HISS run on alpha-Al2O3 (space group R-3c), interstitial N, net spin 1 μB at charge +2 and 2 μB at charge +1 (remark: the same atoms are lower as another defect; this method missed its lab check) finished: (2+/+) CTL above the VBM = 2.74 eV, (2+/+) CTL below the CBM = 6.71 eV
r2SCAN with HSE06 band edges run on PbZrO3 (space group Pbam), interstitial Co (remark: a lower state may be missing; less sure for a partly filled d or f shell; an unsure finite-size correction; a charge may not be stable; the host's gap is unsure) finished: (5+/4+) CTL above the VBM = 0.47 eV, (5+/4+) CTL below the CBM = 3.38 eV
HSE06 hybrid DFT run on tetragonal perovskite BaTiO₃, point defect Rh_Ti (remark: the perfect host is probably unstable at 0 K; less sure for a partly filled d or f shell; a charge may not be stable; the carriers may be the host's own; the host's gap is unsure) finished: (3+/2+) CTL above the VBM = 0.20 eV
HISS run on Si2N2O (space group Cmc21), Co on Si's site, net spin 6 μB at charge +1 and 5 μB at charge 0 (remark: this method missed its lab check) finished: (+/0) CTL above the VBM = 0.75 eV, (+/0) CTL below the CBM = 6.68 eV